| compound | symmetry | system | functional | result |
|---|---|---|---|---|
| lanthanum copper silicide (La₃Cu₂Si₃) | Cmcm | - | r2SCAN | heat of formation -0.66 eV/atom |
| titanium aluminum nitride (Ti₃AlN) | Cmcm | (130) surface | LDA | specific surface energy 2.30 J/m2 |